First-principles data

DFT (LDA) predicts that a neutral V_Cd center (site 5 of 8) in ordered CdS0.375Se0.625 (No. 156) (48-atom simulation cell, with respect to the elemental phases) (remark: doubtful: it includes the strain energy of another functional's geometry) has an energy of formation of 3.67 eV.
DFT-r2SCAN gives a thin (100)-oriented layer of TiAu (thickness ~14 Å, Cu replacing the outermost Au atoms) (remark: doubtful) a WF of 4.00 eV.